{"formula": "V_N–F complex near the SiO2/polar GaN interface", "case": "in the GaN, 5.9 Å away from interface 2 with SiO2, nitrogen face (000-1)", "xc": "DFT (r2SCAN)", "remark": "one site in one model; not checked against measurements", "F binding energy, EF at the valence band top of GaN, reference interstitial F 4.9 Å into GaN, positive when bound [eV]": 6.69, "ΔEb (positive if bound) with respect to F_i 4.9 Å deep in the GaN, EF at midgap(GaN) [eV]": 4.33, "binding energy (positive if bound) relative to interstitial F 4.9 Å into the GaN, Fermi level at the CBM of GaN [eV]": 2.49}